Simulation summary

With PBEsol, we obtain for a (110) surface slab of Sn2Au3Sb (approximately 13 Å thick, indexed in the ordered unit cell, with Ge on the outermost Sn sites) a work function φ of 4.7 eV.